{"formula": "m-HfO₂(-111), clean surface", "case": "reaction Hf(HCOO)* + HCOOH(g) → Hf(HCOO)2* + H* (on O) at a top Hf atom (originally bonded to 6 O), 1.31 nm² supercell", "xc": "r2SCAN+rVV10", "remark": "not checked against measurements; a state may be metastable", "reaction energy of the ligand uptake step [eV]": -2.04}
{"formula": "HfF4(100)", "case": "reaction Hf* + CH3CN(g) → Hf(CH3CN)* at a top Hf atom (originally bonded to 6 F), 1.52 nm² cell", "xc": "RPBE//r2SCAN+rVV10", "remark": "not checked against measurements", "reaction energy of the ligand uptake step [eV]": -0.69}
{"formula": "adsorbate-free amorphous HfO₂", "case": "reaction Hf(Me2amd)* + H(Me2amd)(g) → Hf(Me2amd)2* + H* (on O) (Me2amd = N,N'-dimethylacetamidinate) at a top Hf atom (originally bonded to 5 O), 1.19 nm² supercell", "xc": "RPBE//r2SCAN+rVV10", "remark": "not checked against measurements; a state may be metastable; one patch of a glass that a learned potential made", "reaction energy of the ligand uptake step [eV]": 1.34}
{"formula": "fluorinated bixbyite In₂O₃(111) with 3.4 F/nm²", "case": "reaction In(acac)* + F* + Hacac(g) → In(acac)2* + HF(g) at a top In atom (originally bonded to 3 O and 3 F), 1.78 nm² supercell", "xc": "rev-vdW-DF2//r2SCAN+rVV10", "remark": "not checked against measurements; a state may be metastable", "reaction energy of the ligand uptake step [eV]": 0.42}
{"formula": "amorphous AlF3", "case": "reaction AlH2* + F* + SiH4(g) → AlH3* + SiH3F(g) at a top Al atom (originally bonded to 5 F), 1.39 nm² cell", "xc": "r2SCAN+rVV10", "remark": "not checked against measurements; a state may be metastable; one site of one small amorphous model", "reaction energy of the ligand uptake step [eV]": 1.20}
{"formula": "(110) ZnF₂", "case": "reaction Zn* + F* + HBr(g) → ZnBr* + HF(g) at a top Zn atom (originally bonded to 5 F), 1.65 nm² supercell", "xc": "HSE06-D3(BJ)//r2SCAN+rVV10", "remark": "not checked against measurements", "reaction energy of the ligand uptake step [eV]": -0.50}
{"formula": "(110) NiF₂", "case": "reaction Ni(acac)* + F* + Hacac(g) → Ni(acac)2* + HF(g) at a top Ni atom (originally bonded to 5 F), 1.20 nm² supercell", "xc": "ωB97M-V//r2SCAN+rVV10", "remark": "not checked against measurements; crowded by its periodic images", "reaction energy of the ligand uptake step [eV]": 0.19}
{"formula": "NiCl₂(10-14) + 1 NiCl₂ unit", "case": "reaction Ni* + PMe3(g) → Ni(PMe3)* at the added Ni atom (originally bonded to 4 Cl), 1.44 nm² supercell", "xc": "r2SCAN+rVV10", "remark": "not checked against measurements; another spin state is close in energy", "reaction energy of the ligand uptake step [eV]": -2.33}
{"formula": "am-Al₂O₃ with 7.2 F per nm² of surface", "case": "reaction Al* + F* + SiBr4(g) → AlBr* + SiFBr3(g) at a top Al atom (originally bonded to 2 O and 2 F), 1.11 nm² supercell", "xc": "ωB97M-V//r2SCAN+rVV10", "remark": "not checked against measurements; one patch of a glass that a learned potential made; the surface is metastable, as it has a lower form", "reaction energy of the ligand uptake step [eV]": -0.33}
{"formula": "am-SiO₂ with 4.1 F per nm² of surface", "case": "reaction Si* + F* + HCOOH(g) → Si(HCOO)* + HF(g) at a top Si atom (originally bonded to 3 O and 1 F), 1.45 nm² supercell", "xc": "RPBE//r2SCAN+rVV10", "remark": "not checked against measurements; a state may be metastable; one patch of a glass that a learned potential made", "reaction energy of the ligand uptake step [eV]": 0.74}
{"formula": "(-111)-oriented β-ZrF₄ surface", "case": "reaction Zr(CH3)2* + F* + Al(CH3)3(g) → Zr(CH3)3* + AlF(CH3)2(g) at a top Zr atom (originally bonded to 6 F), 1.80 nm² supercell", "xc": "HSE06-D3(BJ)//r2SCAN+rVV10", "remark": "not checked against measurements", "reaction energy of the ligand uptake step [eV]": 0.60}
{"formula": "adatom-bearing Co(0001)", "case": "reaction Co(Me2amd)* + H(Me2amd)(g) → Co(Me2amd)2* + 0.5 H2(g) (Me2amd = N,N'-dimethylacetamidinate) at the added Co atom (originally bonded to 3 Co), 1.31 nm² supercell", "xc": "rev-vdW-DF2//r2SCAN+rVV10", "remark": "not checked against measurements; a state may be metastable", "reaction energy of the ligand uptake step [eV]": -1.76}
{"formula": "β-ZrF₄(100) bearing one additional ZrF₄ unit", "case": "reaction ZrCl3* + F* + SiCl4(g) → ZrCl4* + SiFCl3(g) at the added Zr atom (originally bonded to 6 F), 1.54 nm² supercell", "xc": "HSE06-D3(BJ)//r2SCAN+rVV10", "remark": "not checked against measurements; a state may be metastable", "reaction energy of the ligand uptake step [eV]": -0.19}
{"formula": "amorphous AlOF", "case": "reaction Al* + pyridine(g) → Al(py)* (py = pyridine) at a top Al atom (originally bonded to 4 F and 2 O), in a rebuilt form of the surface, 1.39 nm² cell", "xc": "r2SCAN+rVV10", "remark": "not checked against measurements; a state may be metastable; one site of one small amorphous model", "reaction energy of the ligand uptake step [eV]": -1.48}
{"formula": "(10-14) MgCl₂", "case": "reaction Mg(NMe2)* + Cl* + HNMe2(g) → Mg(NMe2)2* + HCl(g) at a top Mg atom (originally bonded to 5 Cl), 1.56 nm² supercell", "xc": "rev-vdW-DF2//r2SCAN+rVV10", "remark": "not checked against measurements", "reaction energy of the ligand uptake step [eV]": 1.21}
{"formula": "adsorbate-free NiO(100)", "case": "reaction Ni* + CH3COOH(g) → Ni(CH3COO)* + H* (on O) at a top Ni atom (originally bonded to 5 O), 1.38 nm² supercell", "xc": "RPBE//r2SCAN+rVV10", "remark": "not checked against measurements", "reaction energy of the ligand uptake step [eV]": -0.47}